DFT results

According to r²SCAN, Pt3PdY2Ge4 (P-4m2) has a colour CIELAB (L*) of 74, a colour CIELAB (a*) of 9, a colour CIELAB (b*) of 8 and a colour CIELAB (C*) of 12.
According to r²SCAN, Cu2IrCa2 (C2/c) has a colour CIELAB (L*) of 78, a colour CIELAB (a*) of -3, a colour CIELAB (b*) of 2 and a colour CIELAB (C*) of 4.